First-principles data

[r2SCAN+rVV10] B6 C1 P6 Si1 [R3m]: shear modulus = 174 GPa, Young's modulus E = 393 GPa
[r²SCAN] cubic antiperovskite Ca3SiO, face: (1 1 0): (110) surface energy (lowest-energy termination) = 0.87 J/m²